First-principles data

Within hybrid DFT (HSE06), W substituting for Mo (site 1 of 2) in CaMoO4 in C2/m (12.5% W) is found to have an a-axis lattice constant of 10.99 Å, a lattice constant b of 10.12 Å, a unit cell dimension c of 7.474 Å, an average bond length at the dopant site (4 nearest neighbors) of 1.774 Å and a relative change in volume per atom of 0.091 %. TaWCo6 intermetallic in Pmm2, #25 was studied in DFT-PBEsol, where its a-axis lattice constant equals 4.054 Å, its lattice constant b equals 5.082 Å, its unit cell dimension c equals 4.439 Å, its density equals 13.04 g/cc, its average nearest-neighbor distance equals 2.478 Å and its average distance between Ta and its 12 nearest neighbours equals 2.553 Å. Within hybrid DFT (HSE06), the cesium rubidium iron fluoride Cs2RbFeF6 in Fm-3m, #225 is found to have an a-axis lattice constant of 9.303 Å, a density of 4.298 g/cc, an average nearest-neighbor distance of 2.295 Å and a shortest interatomic distance of 1.946 Å. Within DFT (r2SCAN), a Hf dopant on a Nb site (Hf_Nb) in Ti4NbAl11 intermetallic in P4mm, #99 (1-in-4 replacement) is found to have an a-axis lattice constant of 3.915 Å, a unit cell dimension c of 16.51 Å, an average bond length at the dopant site (12 nearest neighbors) of 2.853 Å and a relative change in volume per atom of 0.437 %.